{"compound": "Na2HgGa", "space_group": "F-43m", "method": "r2SCAN", "calculated band gap [eV]": 0.0}
{"compound": "LuMgIn", "space_group": "P-62m", "method": "r2SCAN", "calculated band gap [eV]": 0.0}
{"compound": "NaZn4AsP2", "space_group": "R-3m", "method": "r2SCANh", "calculated band gap [eV]": 1.2}
{"compound": "tetragonal double perovskite Cs2AgAuCl6", "method": "HSE06", "calculated band gap [eV]": 1.8}
{"compound": "cubic SrF2", "method": "HSE06", "calculated band gap [eV]": 9.1}
{"compound": "FeBe5", "space_group": "F-43m", "system": "nonmagnetic calculation", "method": "PBE", "calculated band gap [eV]": 0.0}
{"compound": "CoCrO4", "space_group": "I-4", "method": "HSE06", "calculated band gap [eV]": 2.3}
{"compound": "MnCo2Ga5", "space_group": "P42/mmc", "method": "r2SCAN", "calculated band gap [eV]": 0.0}
{"compound": "Cs2LiAlCl6", "space_group": "Fm-3m", "method": "PBE0", "calculated band gap [eV]": 6.1}
{"compound": "BeAlB", "space_group": "F-43m", "method": "HSE06", "calculated band gap [eV]": 0.2}
{"compound": "Ca2CoO2Br2", "space_group": "I4/mmm", "method": "r2SCAN+U+rVV10", "calculated band gap [eV]": 2.8}
{"compound": "ullmannite-type PdSbSe", "experimental value": "PdSbSe (phase not stated): band gap 0 eV (a metal, no gap)", "method": "r2SCAN", "calculated band gap [eV]": 0.0}
{"compound": "Bi2GaTe2Br5", "space_group": "P-1", "method": "HSE06", "calculated band gap [eV]": 1.4}
{"compound": "AcOBr", "space_group": "P4/nmm", "method": "HSE06", "calculated band gap [eV]": 5.5}
{"compound": "Li3P7", "space_group": "R3m", "method": "r2SCANh", "calculated band gap [eV]": 2.7}
{"compound": "TaSe2Cl2", "space_group": "C2/m", "method": "HSE06", "calculated band gap [eV]": 1.1}
{"compound": "La2SnTe3", "space_group": "P-4m2", "method": "PBEsol", "calculated band gap [eV]": 0.0}
{"compound": "CuSc2S3Cl", "space_group": "R-3m", "method": "HSE06", "calculated band gap [eV]": 1.6}
{"compound": "HgInAlTe4", "space_group": "I-4", "method": "HSE06", "calculated band gap [eV]": 1.7}
{"compound": "KInSn2S6", "space_group": "C2/m", "experimental value": "KInSn2S6 (trigonal, R-3m): band gap 2.17 eV", "method": "HSE06", "calculated band gap [eV]": 2.6}
{"compound": "Y5Re2O12", "space_group": "C2/m", "method": "PBE", "calculated band gap [eV]": 0.1}
{"compound": "Cs2ThBr6", "space_group": "Fm-3m", "method": "DD-r2SCANH with spin-orbit coupling", "calculated band gap [eV]": 6.6}
{"compound": "LiAgCr2O4", "space_group": "P-3m1", "method": "r2SCAN", "calculated band gap [eV]": 2.0}
{"compound": "K2Nb3Cl9", "space_group": "C2/m", "method": "HSEsol", "calculated band gap [eV]": 1.6}